Calculated properties

Compound & Symmetry & Case & Functional & Remark & net magnetization [μB per atom] \\
\hline
copper(II) metasilicate & Pmma, #51 & - & PBEsol+SOC & not the ground state & 0.2 \\
Nb₅Fe & P4/mmm, #123 & -0.8% (001) biaxial strain & DFT-LDA & - & 0.0 \\